## CH3O adsorbed on Ru(0001) precovered with 3.1 Me-amd per nm², 1.59 nm² cell, Me-amd: N,N'-dimethylacetamidinate
rev-vdW-DF2 results
remark: this method missed its lab check on clean surfaces; the clean surface's cell may differ in width
change in adsorption energy relative to the clean surface (positive = weaker binding): 0.73 eV

## tetragonal GeO2, Ge vacancy defect (VGe), overall spin moment 2 μB when the defect charge is -2, 1 μB when it is -3
HSE06 results
remark: such energies were too low in their lab check
photon energy of vertical emission on electron capture at charge -2, if radiative: 0.55 eV
vertical photoionization energy for electron emission from charge state -3: 3.02 eV
classical (Franck-Condon) emission energy for radiative hole capture at charge -3: 0.75 eV
optical ionization energy (vertical) for hole detrapping from charge -2: 3.22 eV

## beta-Si3N4, Si-on-N antisite defect paired with a Ge dopant on a Si site (SiN–GeSi), charge +2, spin 1/2, on the N site with 3 Si at a mean 1.74 Å, about Cs symmetry, nucleus: Ge with 5 N at 2.50 to 2.87 Å and 3 Si at 2.50 to 2.83 Å, part of the defect and with the most spin
HSE06 results
⁷³Ge NQCC (eQV_zz/h): -96.2 MHz
quadrupolar asymmetry parameter ηQ: 0.39
spin density integrated over the atom's Voronoi cell: 0.293 electrons
s-projected spin magnetization within the atom's PAW sphere: 0.001 electrons
p-orbital spin population in the atom's PAW sphere: 0.175 electrons
d-orbital spin population in the atom's PAW sphere: 0.009 electrons

## O vacancy close to the o-HfO2(100)/a-SiO2 heterointerface, d = 5.7 Å from interface 1 into a-SiO2, local coordination 2 × Si
HSE06 results
remark: one site in one model; a metastable level; includes a wider rearrangement of the stack; this method missed its lab check; includes rebonding
vertical charge transition level (+1 → 0, at the charge-+1 geometry) above the valence band edge of orthorhombic HfO2: 5.61 eV
Franck-Condon shift in the final state of the +1 → 0 charge transition: 3.77 eV
offset ΔQ of the potential energy minima in the configuration coordinate diagram, +1/0: 14.2 amu^½ Å

## rock-salt PbSe (Fm-3m), Bi on Se's site
r2SCAN+rVV10 with HSE06 band edges results
remark: this method missed its lab check
maximum stable charge state, q_max: 0.00 e
lowest value of q among the stable charge states: -1 e

## 4H-SiC (P6_3mc, hexagonal), O at an interstitial site paired with a Ti dopant on a Si site (O_i–Ti_Si), 4H polytype, charge -1, spin 1/2, on the quasi-cubic site of Si, about Cs symmetry, nucleus: O with 1 C at 1.40 Å, 1 Si at 1.62 Å and 1 Ti at 1.95 Å, part of the defect, 1.95 Å from the atom with the most spin
HSE06 results
remark: this charge is never the stable one; sensitive to the k-mesh
¹⁷O Fermi contact term: -20.9 MHz
electron–nuclear dipolar coupling constant T for ¹⁷O (A∥ = A_iso + 2T): -0.86 MHz
¹⁷O quadrupole coupling constant: -7.13 MHz
quadrupolar asymmetry parameter ηQ: 0.77
spin density integrated over the atom's Voronoi cell: 0.007 electrons
s-projected spin magnetization within the atom's PAW sphere: 0.002 electrons

## baddeleyite (ZrO2), F dopant on an O site paired with a Ca dopant on a Zr site (FO–CaZr), charge 0, spin 1/2, on the O site with 3 Zr at a mean 2.09 Å, about C1 symmetry, nucleus: O with 2 Zr at 2.06 to 2.14 Å, 1 O at 2.13 Å and 1 Ca at 2.36 Å, with the most spin
HSE06 results
remark: this charge is never the stable one
p-orbital spin population in the atom's PAW sphere: 0.518 electrons

## the gas-phase silylation MoF5 + SiH2Cl2 → Mo(SiHCl2)F4 + HF
CCSD(T)//ωB97X-D3(BJ) results
remark: not checked against measurements
molar reaction enthalpy ΔrH at T = 298 K: 64.7 kJ/mol

## GeSi3 (P-4m2, tetragonal), Be dopant on a Ge site (BeGe), alloy with an ordered atomic arrangement
DD-RSH-CAM results
remark: a charge may not be stable; a further charge may be stable; this method missed its lab check
lowest value of q among the stable charge states: -2 e

## a shorted capacitor of polar (Pca21) HfO2 (111) between Ru(0001) electrodes, 6 cation planes thick, hcp Ru strained to fit the film, abrupt single-domain model, polarization counted from cubic fluorite, with 1 O added for each outermost cation at its top interface
r2SCAN+rVV10 results
remark: not checked against measurements
change in mean electron barrier of both interfaces on polarization reversal (Pup − P_down): -0.07 eV
energy difference between the two polarisation directions (upward minus downward): -0.62 J m-2
first-order estimate of the voltage applied to the top electrode for equal stability of both polarities: 0.97 V

## amorphous mixed oxide of indium, gallium and zinc in the atomic proportions 3:1:1, Ga atom (bonded to 4 O; 3.31 Å from the defect) at an O vacancy holding two H (charge 0; as two H on metals; the missing O was bonded to 4 In; nearest metals In at 2.1 Å, In at 2.2 Å, In at 2.4 Å, In at 2.6 Å and In at 3.8 Å)
r²SCAN results
remark: not checked against measurements; a learned potential made the glass; the structure isn't a minimum in HSE06; with the core hole its sign may differ
Ga 1s binding energy shift without final-state effects, relative to the Ga average in the defect-free film: -0.01 eV
initial-state Ga 1s core-level binding energy shift relative to the same atom in the defect-free structure: 0.03 eV

## amorphous In-Zn-O with In:Zn = 2:1, O atom (neighbours Zn at 1.98 Å (which has 4 O), In at 2.20 Å (6 O), In at 2.26 Å (5 O), Zn at 2.27 Å (5 O)), quenched, defect-free, sample ID 4, 1 eV broadening applied, energy calibrant: measured ZnO peak
LAK with a full core hole on r2SCAN geometries results
remark: not checked against measurements; a learned potential made the glass
O K-edge absorption intensity at the top of peak 1 of 3 (as a cross section): 1.20 Mb
absolute height of the 2nd of 3 peaks in the oxygen K-edge absorption spectrum: 0.72 Mb
σ_peak (O K-edge XAS, peak 3 of 3): 0.33 Mb

## surface reaction SiHCl3_ad → SiHCl2_ad + Cl_ad on Si-terminated Mo3Si(110) in the presence of 5.9 coadsorbed I per nm², slab area 1.35 × 10⁻¹⁴ cm² per cell
harmonic transition-state theory on r2SCAN+rVV10//rev-vdW-DF2 results
remark: the same calculation in rev-vdW-DF2 missed its lab check on clean surfaces' barriers; the layer rearranges into a higher form than its reference, and a lower one may exist; only an estimate, as no saddle converged
log10 k_fwd (s⁻¹) at 200 °C: -12.0
log10 k_fwd (s⁻¹) at 300 °C: -8.0
log10 k_fwd (s⁻¹) at 400 °C: -5.1
log10 of the reactive sticking probability at 300 °C, assuming no blocking by the layer: -21.4

## F adsorbed on clean cubic TaN(100), coverage 7.8 nm⁻², removal of one surface atom as NF3(g), periodic surface cell, 0.77 nm² in area
rev-vdW-DF2//r2SCAN+rVV10 results
remark: not checked against measurements; an upper bound; r2SCAN+rVV10's magnetism here may be an artefact; the starting surface has a lower form
removal energy of the most easily removed site found, with surface species providing any ligands: 13.67 eV

## palladium (111) surface, bare before adsorption, with 5.1 × 10¹⁴ F atoms/cm² adsorbed, reaction HF(g) → F(surface) + 1/2 H2(g), periodic surface cell, 0.79 nm² in area
rev-vdW-DF2//r2SCAN+rVV10 results
remark: r2SCAN+rVV10 missed its lab check; its electronic state is in doubt; r2SCAN+rVV10's magnetism here may be an artefact
mean reaction energy between zero coverage and this coverage: 0.59 eV

## HfZrO4 (Pc, monoclinic), La dopant on a Zr site paired with a C dopant on an O site (LaZr–CO), ordered alloy, ground-state structure in each charge state
HSE06 results
remark: the supercell may bias an open shell's anisotropy; not checked against measurements
formation energy change ΔE_form of the defect in charge state 0 for a -1.5% hydrostatic change in cell volume: 320 meV
formation energy change ΔE_form of the defect in charge state 0 for a +1.5% hydrostatic change in cell volume: -312 meV
ΔE_form (-2% biaxial strain, (001) plane, q = 0): 474 meV
change in defect formation energy at -1% strain under uniaxial stress along [100], charge state 0: 97 meV

## *N2O → *NO + *N over Pt(111)
harmonic transition-state theory on optB88-vdW//rev-vdW-DF2 results
remark: the same calculation in rev-vdW-DF2 missed its lab check on barriers; an earlier saddle may be higher
log10 k_fwd (s⁻¹) at 200 °C: 8.3
log10 k_fwd (s⁻¹) at 300 °C: 8.8
log10 k_fwd (s⁻¹) at 400 °C: 9.2
base-10 logarithm of the per-site reverse rate constant in s⁻¹ at 300 °C and unit coverages: 2.3
log10 γ at 300 °C, γ = reaction probability per gas-surface collision: -4.4

## amorphous mixed oxide of indium, gallium and zinc in the atomic proportions 1:4:1, O atom (bonded to 1 In and 2 Ga at 1.84 to 2.12 Å), undefected host, quenched structure no. 5
r2SCAN with semicore states results
remark: such values missed their lab check; a learned potential made the glass
¹⁷O NMR quadrupolar coupling parameter C_Q: 5.73 MHz

## Mo (Im-3m), cleavage through a sheet of Re on Mo sites in the (100) plane, 2.52 Re per nm² or 1 per 4 primitive cells of the plane, neutral cell, cut between atomic planes 1.58 Å apart
RPBE on rescaled r2SCAN geometries results
remark: not checked against measurements; may be of another magnetic state
rigid ΔW_sep per Re atom (doped minus pure crystal): 0.15 eV
peak cohesive stress in unrelaxed cleavage, approximated by the stress at r2SCAN's peak-stress opening: 37.8 GPa
relative change in peak traction compared with the pure crystal, estimated at the r2SCAN peak opening: 1.9 %

## O vacancy with added N near the interface of amorphous HfO2 on monolayer MoS2, 1.1 Å into the a-HfO2 from interface 1
r2SCAN+rVV10 results
remark: one site in one model; shallow levels aren't counted; the defect moves or rebonds away from this site; a stable charge may be missing; a more oxidized form may be more stable
equilibrium charge state at EF = E_VBM of monolayer MoS2: 3 e
charge state with the lowest formation energy for EF at the CBM of ML MoS2: -1 e

## gadolinium and titanium co-doped monoclinic Hf0.5Zr0.5O2 (P21/c) on 6.25% and 3.12% of cation sites respectively, with 1.56% of O sites vacant for charge compensation, no applied stress, one SQS realization with cell contents Zr15Hf14Gd2TiO63
r2SCAN+rVV10 results
mean Born charge of gadolinium: 4.01 e
mean Born charge of hafnium: 5.16 e
mean Born charge of zirconium: 5.26 e
mean Born charge of titanium: 4.68 e
mean Born charge of oxygen: -2.60 e

## freestanding (111)-oriented ZrO2 thin film 6 cation layers thick, cut from the ferroelectric orthorhombic Pca2_1 phase, polar direction c, 1×2 lateral cell, positive face capped with 2 OH⁻ and negative face with 2 H⁺, 2 La atoms on the Zr sublattice and 1 vacant O site per 92 Å² cell, dopants confined to the outermost cation layer of the positive-polarity face
LDA on r2SCAN+rVV10 geometries results
remark: not checked against measurements
energy of solution of lanthanum from hexagonal La2O3, forming monoclinic ZrO2: -1.614 eV per La

## gas-phase dissociative ionization e⁻ + Ga(NH2)(NHtBu)2 → Ga(NH2)(NHtBu) + NHtBu⁺ (rearranged) + 2 e⁻
PBE0-D3(BJ)//ωB97X-D3(BJ) results
remark: not checked against measurements
thermochemical reaction threshold ΔE(0 K): 8.34 eV

## SnSSe-on-GaSe bilayer, AbbA CaB stacked, with the SnSSe layer ordered Se-Sn-S upward, stacking sequence read from the bottom up, capital letters denote anions, lattice-matched by strain
optB86b-vdW results
remark: not checked against measurements
VBM relative to the vacuum level above: -6.211 eV
conduction-band minimum (CBM) measured from the upper-surface vacuum level: -5.639 eV